First-principles data

MS2 gives Sr₂HfRuO₆ (C2/m) (+1.5% (001) biaxial strain) a density of states N(E) averaged over approximately E$_{F}$ ± 0.2 eV of 0.162 states/eV per atom, a near-E$_{F}$ spin polarization of -98.56 % and a maximum local spin moment of 1.454 Bohr magnetons. GGA-PBE predicts that the Ta-Al compound Ta$_{3}$Al$_{5}$ (Pmmm) (+2% (001) biaxial strain, out-of-plane dimension fixed) has a density of states N(E) averaged over approximately E$_{F}$ ± 0.2 eV of 0.546 states/eV per atom, a strain energy E$_{s}$ of 12.04 meV per atom and an average in-plane stress (σ$_{xx}$ + σ$_{yy}$)/2 (tensile > 0) of 5.685 GPa. vdW-DF-C09 gives the Ga-Cu-In compound Ga$_{2}$CuIn (P4/mmm) a density of states N(E) averaged over approximately E$_{F}$ ± 0.2 eV of 0.408 states/eV per atom and a mean Fermi velocity ⟨v$_{F}$⟩ of 12.39 10⁵ m/s. WC gives scandium yttrium nitride (Sc$_{3}$Y$_{2}$N$_{5}$) (I4/mmm) (at the lattice parameters of Sc$_{3}$In$_{2}$N$_{5}$) a density of states N(E) averaged over approximately E$_{F}$ ± 0.2 eV of 0.031 states/eV per atom. GGA-PBE predicts that ordered W$_{0.5}$Mo$_{0.5}$Co$_{3}$ (P$\bar{6}$m2) (+1.6% (11$\bar{2}$0) biaxial strain, out-of-plane dimension fixed) has a density of states N(E) averaged over approximately E$_{F}$ ± 0.2 eV of 0.742 states/eV per atom, a near-E$_{F}$ spin polarization of -13.69 %, a maximum local spin moment of 0.418 Bohr magnetons, a strain energy E$_{s}$ of 10.92 meV per atom and an average in-plane stress (σ$_{xx}$ + σ$_{yy}$)/2 (tensile > 0) of 9.436 GPa. GGA-PBE gives ReMoO6 (P4/mmm) (+1.6% biaxial strain in the (001) plane) a density of states N(E) averaged over approximately E$_{F}$ ± 0.2 eV of 0.165 states/eV per atom, a strain energy E$_{s}$ of 12.96 meV per atom and an average in-plane stress (σ$_{xx}$ + σ$_{yy}$)/2 (tensile > 0) of 9.084 GPa. r²SCAN predicts that Pt2AgNiSi4 (Pm) has a density of states N(E) averaged over approximately E$_{F}$ ± 0.2 eV of 0.350 states/eV per atom. GGA-PBEsol predicts that AuBiSeTe (R3m) (remark: doubtful) has a density of states N(E) averaged over approximately E$_{F}$ ± 0.2 eV of 0.035 states/eV per atom.